{"formula": "TiS2", "sg": "I4/m", "case": "neutral Ti vacancy, 36-atom cell", "xc": "r2SCAN", "mean outward shift of the defect site's first shell of neighbours [Å]": 0.232, "largest shift of a host atom [Å]": 0.933}
{"formula": "Li2ReBr6", "sg": "P-31m", "xc": "r2SCAN", "remark": "not the ground state", "net magnetic moment [μB per atom]": 0.33}
{"formula": "tetragonal BaTiO3", "sg": "P4mm", "case": "Sr substituting for Ba, 1 in 8", "xc": "HSE06", "calculated widest gap near the Fermi level [eV]": 3.317, "calculated gap between filled and empty levels [eV]": 3.317, "observed": "undoped BaTiO3 (tetragonal, P4mm): band gap = 3.3 eV"}
{"formula": "ordered Sc₂In₀.₅Al₀.₅", "sg": "No. 187", "xc": "LDA", "density of states within about 0.2 eV of the Fermi level [states/eV per atom]": 1.406}
{"formula": "monoclinic Cu2SiS3", "sg": "Cc", "case": "Bi substituting for Si, 1 in 6", "xc": "PBEsol", "substitution energy [eV]": 1.92}
{"formula": "LiH₄PCO₃", "sg": "No. 14", "xc": "PBEsol", "remark": "doubtful: it includes the strain energy of another functional's geometry", "formation energy [eV per atom]": -1.28}
{"formula": "ZrPt₇Ge₂", "sg": "No. 139", "xc": "PBEsol", "bulk modulus [GPa]": 218}
{"formula": "K₂NaFeO₃", "sg": "No. 67", "case": "substitutional N impurity at the O site (next to 1 Fe), 1 of 12 replaced", "xc": "PBEsol+DMFT", "largest lasting moment of a d shell in the paramagnet [μB]": 4.637, "largest instantaneous moment of a d shell [μB]": 4.670}